Computed values

## Sr2IrNbO6 (C2/m)
r²SCAN results
D_calc: 7.32 g/cm^3
E_compound − E_competing phases: 4 meV per atom
cohesive energy of the solid: 6.02 eV/atom

## Al2Re (Fddd, #70)
r²SCAN results
D_calc: 9.27 g/cm^3
E_compound − E_competing phases: 58 meV per atom
cohesive energy of the solid: 5.18 eV/atom
DOS at the Fermi level: 0.68 per eV per atom

## Ag8MoS8Sb7 (P1, #1)
r²SCAN+rVV10 results
D_calc: 5.95 g/cm^3
E_compound − E_competing phases: 180 meV per atom
cohesive energy of the solid: 3.22 eV/atom
DOS at the Fermi level: 0.12 per eV per atom

## AlCrO3 (R-3, #148)
r²SCAN results
D_calc: 4.64 g/cm^3
E_compound − E_competing phases: 17 meV per atom
cohesive energy of the solid: 5.98 eV/atom

## ordered Mg1.5Zn0.5Au (P-3m1, #164)
r²SCAN results
D_calc: 8.45 g/cm^3
E_compound − E_competing phases: 20 meV per atom
cohesive energy of the solid: 2.70 eV/atom
DOS at the Fermi level: 0.26 per eV per atom

## CaCuIn4 (Cmcm, #63)
r²SCAN results
D_calc: 6.74 g/cm^3
E_compound − E_competing phases: 17 meV per atom
cohesive energy of the solid: 2.91 eV/atom
DOS at the Fermi level: 0.28 per eV per atom

## ordered TiGe0.25Si1.75 (P-1, #2)
r²SCAN+rVV10 results
D_calc: 4.45 g/cm^3
E_compound − E_competing phases: 16 meV per atom
cohesive energy of the solid: 5.34 eV/atom
DOS at the Fermi level: 0.23 per eV per atom

## Mn4N3 (I4/mmm, #139)
r²SCAN results
D_calc: 6.14 g/cm^3
E_compound − E_competing phases: 27 meV per atom
cohesive energy of the solid: 4.46 eV/atom
DOS at the Fermi level: 0.34 per eV per atom

## NiO4W (P2/c, #13)
r²SCAN+rVV10 results
D_calc: 8.07 g/cm^3
E_compound − E_competing phases: -75 meV per atom
cohesive energy of the solid: 6.13 eV/atom

## GdSi2 (P6/mmm, #191)
r²SCAN results
D_calc: 6.12 g/cm^3
E_compound − E_competing phases: 46 meV per atom
cohesive energy of the solid: 5.03 eV/atom
DOS at the Fermi level: 0.34 per eV per atom
measured: GdSi2 (phase not stated): density = 6.43 g/cm³

## Co2O7Rb6 (P2_1/c, #14)
r²SCAN+U results
D_calc: 4.05 g/cm^3
E_compound − E_competing phases: -21 meV per atom

## AuIn5Se8 (Cmm2, #35), spin-paired calculation
r²SCAN+rVV10 results
D_calc: 5.95 g/cm^3
cohesive energy of the solid: 3.35 eV/atom

## Ag4Ga3O32S8Sb (C2/m, #12)
r²SCANh results
D_calc: 4.11 g/cm^3
E_compound − E_competing phases: 23 meV per atom

## Ge3Pt2 (Pnma, #62)
OFR2 results
D_calc: 11.64 g/cm^3
DOS at the Fermi level: 0.23 per eV per atom

## Cd7CoCu16O32 (C2, #5)
r²SCAN+U results
D_calc: 6.69 g/cm^3
E_compound − E_competing phases: 25 meV per atom

## MoSc2 (Cmcm, #63)
r²SCAN results
D_calc: 4.87 g/cm^3
E_compound − E_competing phases: 186 meV per atom
cohesive energy of the solid: 4.38 eV/atom
DOS at the Fermi level: 1.06 per eV per atom

## O5TaW (C2/c, #15)
r²SCAN+rVV10 results
D_calc: 8.77 g/cm^3
E_compound − E_competing phases: 89 meV per atom
cohesive energy of the solid: 7.01 eV/atom

## hexagonal perovskite Ba3MgO9Ru2
r²SCAN results
D_calc: 6.35 g/cm^3
E_compound − E_competing phases: -78 meV per atom
cohesive energy of the solid: 5.40 eV/atom

## Be2MgTe3 (Cmc2_1, #36)
vdW-DF3-opt2 results
D_calc: 4.58 g/cm^3
E_compound − E_competing phases: 32 meV per atom

## Mn5Sn7 (I4mm, #107)
r²SCAN results
D_calc: 7.20 g/cm^3
E_compound − E_competing phases: 79 meV per atom
cohesive energy of the solid: 3.21 eV/atom
DOS at the Fermi level: 0.50 per eV per atom

## Ba3SrSnO6 (R-3c)
r²SCAN results
D_calc: 6.16 g/cm^3
E_compound − E_competing phases: 1 meV per atom
cohesive energy of the solid: 5.25 eV/atom

## Cu63Ta (Fm-3m, #225)
r²SCAN results
D_calc: 9.38 g/cm^3
E_compound − E_competing phases: 22 meV per atom
cohesive energy of the solid: 3.94 eV/atom
DOS at the Fermi level: 0.39 per eV per atom

## Zr9SnO20 (C2/m)
r²SCAN results
D_calc: 5.45 g/cm^3
E_compound − E_competing phases: 63 meV per atom
cohesive energy of the solid: 7.20 eV/atom

## La5Ir2 (C2/c)
r²SCAN results
D_calc: 8.36 g/cm^3
E_compound − E_competing phases: -2 meV per atom
cohesive energy of the solid: 5.45 eV/atom
DOS at the Fermi level: 1.02 per eV per atom